Calculated properties

We ran r2SCAN meta-GGA on Au substituting for Cu in CoCuIn2 [P4/mmm] (1 in 8) and found that its electronic DOS in a window of about ±0.4 eV centered on the Fermi energy is 0.366 states/eV per atom, its total spin magnetic moment of the cell is 0.000 μB and its maximum spin magnetic moment on a single atom is 1.260 μB.
When tetragonal SrGa2Al6 [P4/mmm] is calculated with HISS+SOC, the electronic DOS in a window of about ±0.4 eV centered on the Fermi energy is 0.334 states/eV per atom.
We ran HSEsol on Mg5Zr2Ta2 [Immm] and found that its electronic DOS in a window of about ±0.4 eV centered on the Fermi energy is 0.472 states/eV per atom and its energy relative to the composition-weighted average of Mg5Zr4 and Mg5Ta4 in their I4/mmm forms is 22.78 meV per atom.
We ran DFT-LDA on Ga-site Si in cubic Mg3Ni2Ga [Fd-3m] (1 out of 4) and found that its electronic DOS in a window of about ±0.4 eV centered on the Fermi energy is 0.440 states/eV per atom.
We ran HSE06 hybrid DFT on a neutral In-site vacancy (13-fold site) in tetragonal Zr4MoIn3 [P4/mmm] (32 atoms per supercell) and found that its electronic DOS in a window of about ±0.4 eV centered on the Fermi energy is 0.459 states/eV per atom.
We ran r2SCAN meta-GGA on a neutral Mn-site vacancy in orthorhombic CrMn2C [Cmcm] (24 atoms per supercell) and found that its electronic DOS in a window of about ±0.4 eV centered on the Fermi energy is 0.925 states/eV per atom.
When a neutral H interstitial in Ir2RhGa4 [I4/mmm] (28-atom cell) is calculated with vdW-DF2, the electronic DOS in a window of about ±0.4 eV centered on the Fermi energy is 0.426 states/eV per atom.
When a neutral Cu-on-Ni antisite in LaNiCu2 [R3m] (32-atom cell) is calculated with HSE06 hybrid DFT, the electronic DOS in a window of about ±0.4 eV centered on the Fermi energy is 0.429 states/eV per atom.